Calculated properties

Formula, Symmetry, System, Theory, Remark, ²⁷Al nuclear quadrupole coupling constant (NQCC) [MHz], net unpaired spin inside the atomic Voronoi polyhedron [electrons]
wurtzite AlN, P63mc, "Hf on Al's site next to Zr on Al's site, charge -1, spin 1/2, about Cs symmetry, nucleus: Al with 4 N at 1.88 to 1.90 Å, 5.41 Å from the atom with the most spin, mean of 2 alike", PBEsol on HSE06 geometries, -, 1.70, 0.002
α-Al2O3, R-3c, "Ta on Al's site, charge -1, spin 3/2, about C3 symmetry, nucleus: Al with 6 O at 1.81 to 1.98 Å, 3.55 Å from the atom with the most spin, mean of 3 alike", DD-PBE0 on HSE06 geometries, -, -4.47, 0.005
monoclinic ZrO2, -, "nearest-neighbor Al_Zr–F_O pair, charge +1, spin 1/2, on the O site with 3 Zr at a mean 2.09 Å, about C1 symmetry, nucleus: Al with 5 O at 1.85 to 1.98 Å, part of the defect, 2.93 Å from the atom with the most spin", DD-PBE0 on HSE06 geometries, "a lower, rearranged state exists", 10.1, -0.004